Mg₂Pd₂Au₃ (C2/m, #12)
functional: r²SCAN
colour CIELAB (L*): 81
colour CIELAB (a*): 0.00
colour CIELAB (b*): 6
colour CIELAB (C*): 6

Ba₂Al₂Si₃ (C2/m, #12)
functional: r²SCAN
colour CIELAB (L*): 71
colour CIELAB (a*): 3
colour CIELAB (b*): -2
colour CIELAB (C*): 3

LaRhGe₂Si (I4mm, #107)
functional: r²SCAN
colour CIELAB (L*): 78
colour CIELAB (a*): -1
colour CIELAB (b*): 4
colour CIELAB (C*): 4

CuCo₃Pd₂Se₈ (R3m, #160)
functional: r²SCAN
colour CIELAB (L*): 75
colour CIELAB (a*): 0.00
colour CIELAB (b*): 2
colour CIELAB (C*): 2

ZnAl₁₄Si (Amm2, #38)
functional: r²SCAN
colour CIELAB (L*): 97
colour CIELAB (a*): 0.00
colour CIELAB (b*): 0.00
colour CIELAB (C*): 0.00

Y₂TiPt₃Al₄ (P4̄m2, #115)
functional: r²SCAN
colour CIELAB (L*): 80
colour CIELAB (a*): -1
colour CIELAB (b*): 10
colour CIELAB (C*): 10

Co₃Al₂Si (P4/mmm, #123)
functional: r²SCAN
colour CIELAB (L*): 70
colour CIELAB (a*): -1
colour CIELAB (b*): 0.00
colour CIELAB (C*): 2

Y₄InCBi (Cmcm, #63)
functional: r²SCAN
colour CIELAB (L*): 69
colour CIELAB (a*): 5
colour CIELAB (b*): 1
colour CIELAB (C*): 5

Ni₂CuAl₂ (C2/c, #15)
functional: r²SCAN
colour CIELAB (L*): 77
colour CIELAB (a*): 4
colour CIELAB (b*): 11
colour CIELAB (C*): 12

V₂RhPd (P4/mmm, #123)
functional: r²SCAN
colour CIELAB (L*): 83
colour CIELAB (a*): 1
colour CIELAB (b*): 0.00
colour CIELAB (C*): 1

YbRh (Pm-3m)
functional: r²SCAN
colour CIELAB (L*): 77
colour CIELAB (a*): 2
colour CIELAB (b*): 7
colour CIELAB (C*): 7

LaCuGe2 (Cmcm)
functional: r²SCAN
colour CIELAB (L*): 79
colour CIELAB (a*): 0.00
colour CIELAB (b*): 5
colour CIELAB (C*): 5

Ca₃Cu₈Ga (R3m, #160)
functional: r²SCAN
colour CIELAB (L*): 82
colour CIELAB (a*): 2
colour CIELAB (b*): 5
colour CIELAB (C*): 6

CrMnIrGe (F4̄3m, #216)
functional: r²SCAN
colour CIELAB (L*): 74
colour CIELAB (a*): 0.00
colour CIELAB (b*): 0.00
colour CIELAB (C*): 0.00

Ca₈Cu₂In (C2/m, #12)
functional: r²SCAN
colour CIELAB (L*): 84
colour CIELAB (a*): -2
colour CIELAB (b*): 5
colour CIELAB (C*): 6

HfNb₂Sn (P4/mmm, #123)
functional: r²SCAN
colour CIELAB (L*): 80
colour CIELAB (a*): -1
colour CIELAB (b*): 0.00
colour CIELAB (C*): 1

LaPd4In6 (P-6m2)
functional: r²SCAN
colour CIELAB (L*): 82
colour CIELAB (a*): 2
colour CIELAB (b*): 7
colour CIELAB (C*): 7

In3SnBi (C2/m)
functional: r2SCAN+rVV10
colour CIELAB (L*): 94
colour CIELAB (a*): 0.00
colour CIELAB (b*): 0.00
colour CIELAB (C*): 0.00

Y₂SnSi (Amm2, #38)
functional: r²SCAN
colour CIELAB (L*): 71
colour CIELAB (a*): -3
colour CIELAB (b*): -3
colour CIELAB (C*): 4

Sr₂Cu₅Al₅ (Amm2, #38)
functional: r²SCAN
colour CIELAB (L*): 82
colour CIELAB (a*): -1
colour CIELAB (b*): 3
colour CIELAB (C*): 3

NiPtO2 (R-3m)
functional: r2SCAN+U
colour CIELAB (L*): 71
colour CIELAB (a*): 2
colour CIELAB (b*): 20
colour CIELAB (C*): 20

Zr5SnGe2 (I4/mcm)
functional: r²SCAN
colour CIELAB (L*): 73
colour CIELAB (a*): 0.00
colour CIELAB (b*): 3
colour CIELAB (C*): 3

MgTiRhZn (F4̄3m, #216)
functional: r²SCAN
colour CIELAB (L*): 79
colour CIELAB (a*): -3
colour CIELAB (b*): 4
colour CIELAB (C*): 5

CsCd₂F₆ (P3̄1m, #162)
functional: r²SCAN
colour CIELAB (L*): 50
colour CIELAB (a*): 11
colour CIELAB (b*): 78
colour CIELAB (C*): 79

Pd₂CuIn (I4/mmm, #139)
functional: r²SCAN
colour CIELAB (L*): 80
colour CIELAB (a*): -1
colour CIELAB (b*): 4
colour CIELAB (C*): 4

Ba2InReO6 (Fm-3m)
functional: r²SCAN
colour CIELAB (L*): 44
colour CIELAB (a*): -1
colour CIELAB (b*): -5
colour CIELAB (C*): 5

Y₄C₂TeS (P6̄m2, #187)
functional: r²SCAN
colour CIELAB (L*): 64
colour CIELAB (a*): -4
colour CIELAB (b*): 3
colour CIELAB (C*): 5

CaAg₄ (I4/m, #87)
functional: r²SCAN
colour CIELAB (L*): 89
colour CIELAB (a*): -2
colour CIELAB (b*): 5
colour CIELAB (C*): 6

VW₂Cr (P4/mmm, #123)
functional: r²SCAN
colour CIELAB (L*): 81
colour CIELAB (a*): -1
colour CIELAB (b*): 1
colour CIELAB (C*): 1

YAuZn₄ (P6̄m2, #187)
functional: r²SCAN
colour CIELAB (L*): 77
colour CIELAB (a*): 4
colour CIELAB (b*): -1
colour CIELAB (C*): 4

AuCu3-type ScPd₃
functional: r²SCAN
colour CIELAB (L*): 81
colour CIELAB (a*): -2
colour CIELAB (b*): -10
colour CIELAB (C*): 10

EuNiIn₂ (Cmcm, #63)
functional: r²SCAN
colour CIELAB (L*): 76
colour CIELAB (a*): -1
colour CIELAB (b*): 0.00
colour CIELAB (C*): 1